Computed values

Formula; Symmetry; System; Functional; Result
Ge2Ga2Te5; P-3m1; -; DFT-LDA; density of states at the Fermi level 0.420 states/eV per atom
HfVN2F2; Pm; [100]–[010] shear strain: +1.5%; GGA-PBEsol; "mean nearest-neighbour distance 1.967 angstrom; min. Hf–1NN distance 2.008 angstrom; longest Hf–neighbour distance in the first coordination sphere 2.241 angstrom"